Calculations on VInI4 (C2/m, #12) with hybrid DFT (HSE06) yield a calculated band gap of 0.00 eV.
Calculations on InBa2AsTe5 (Cmc21, #36) with r2SCAN+rVV10 yield a density of 5.78 g/cm³.
With r2SCAN+rVV10, we obtain for Rb2BeTe2 (Ibam) an energy of formation of -0.97 eV per atom.
With r2SCAN+rVV10, we obtain for Bi2SmTl3Se6 (C2/m, #12) a hole mass (at 2° from c) of 0.58 m_e, a hole mass (at 2° from the normal to the bc plane) of 0.95 m_e and a hole mass (along b) of 1.3 m_e.
Calculations on PtPdGe2 (P21/m, #11) with DFT (r2SCAN) yield an electrons per atom (filled shells, Ge 4p) of 2.6 and a band centre from the Fermi level (filled shells, Ge 4p) of -4.32 eV.
Calculations on CuBa2NaO4 (P4/mmm, #123) with DFT (r2SCAN) yield a hole mass (in the ab plane) of 1.5 m_e and a hole mass (along c) of 12 m_e.
Calculations on Cr3PbS5 (C2/m, #12) with DFT (r2SCAN) yield an energy of formation of -0.95 eV per atom.
Calculations on Ca3Ag3In8 (Immm) with DFT (r2SCAN) yield an interband ε2 (0.5 eV) of 41, an interband ε2 (0.75 eV) of 42, an interband ε2 (1 eV) of 43, an interband ε2 (1.25 eV) of 42, an interband ε2 (1.5 eV) of 31 and an interband ε2 (2 eV) of 27.
Calculations on zirconium selenite (Zr(SeO3)2) (P21/c, #14) with hybrid DFT (HSE06) yield a calculated least direct gap of 5.33 eV and a calculated band gap with spin-orbit coupling of 5.31 eV.
With r2SCAN+rVV10, we obtain for RbYSeS (P63mc) a field gradient Vzz (Se) of 0.58 ×10²¹ V/m², a field gradient's asymmetry (Se) of 0.00, a field gradient Vzz (S) of -0.50 ×10²¹ V/m², a field gradient's asymmetry (S) of 0.00, a quadrupole coupling size (S) of 0.846 MHz and a highest NQR line (S) of 0.423 MHz.
Calculations on YB (Pnma) with DFT (r2SCAN) yield an energy of formation of -0.42 eV per atom.
Calculations on MgCa2Sr (P4mm, #99) with DFT (r2SCAN) yield a mean Bader basin volume (Sr) of 29.1 Å³, a mean Bader basin volume (Ca) of 37.4 Å³ and a mean Bader basin volume (Mg) of 57.7 Å³.
With DFT (r2SCAN), we obtain for Pt2CaSr (P-6m2, #187) a nearest neighbours (Pt–Pt) of 2.67 Å, a nearest neighbours (Ca–Pt) of 3.02 Å and a nearest neighbours (Sr–Pt) of 3.04 Å.
Calculations on C6H20CoN2O12 (P-1) with r2SCAN+U+rVV10 yield a calculated band gap of 3.82 eV.
With DFT (r2SCAN), we obtain for ZnAg2CeF8 (P-1, #2) an electrons per atom (filled shells, Zn 3d) of 9.9, a band centre from the valence band top (filled shells, Zn 3d) of -4.84 eV, an electrons per atom (filled shells, F 2p) of 5.6 and a band centre from the valence band top (filled shells, F 2p) of -3.98 eV.
Calculations on Ba2Pd2Ge (Fdd2) with hybrid DFT (HSE06) yield a calculated band gap of 0.00 eV.
With DFT (r2SCAN), we obtain for Pt2SrSb2 (P4/nmm, #129) an interband ε2 (0.5 eV) of 64, an interband ε2 (0.75 eV) of 36, an interband ε2 (1 eV) of 24, an interband ε2 (1.25 eV) of 23, an interband ε2 (1.5 eV) of 19 and an interband ε2 (2 eV) of 12.
Calculations on UH4I5 (I4, #79) with r2SCAN+rVV10 yield a net moment of 0.00 μB per atom.
Calculations on ZrYO3 (C2, #5) with DFT (r2SCAN) yield an energy of formation of -3.57 eV per atom.
Calculations on ScZr2N3 (P-3m1) with DFT (r2SCAN) yield a volume of 11.8 Å³ per atom.
Calculations on Fe14La2C (P42/mnm, #136) with DFT (r2SCAN) yield a mean Bader charge (La) of 1.28 e, a mean Bader charge (Fe) of -0.08 e and a mean Bader charge (C) of -1.41 e.
Calculations on WCaSr2O6 (Pmmn, #59) with DFT (r2SCAN) yield an electrons per atom (filled shells, W 5d) of 3.0, a band centre from the valence band top (filled shells, W 5d) of -4.19 eV, an electrons per atom (filled shells, O 2p) of 5.1 and a band centre from the valence band top (filled shells, O 2p) of -2.01 eV.
With DFT (r2SCAN), we obtain for SnGaCu (R-3m, #166) an absorption of a small sphere in water (400 to 700 nm) of 6.9 μm²/μm³ and an absorption of a small sphere in water (700 to 1350 nm) of 3.3 μm²/μm³.
Calculations on SnPd2O6 (C2/m, #12) with r2SCAN+rVV10 yield a bulk modulus of 87 GPa.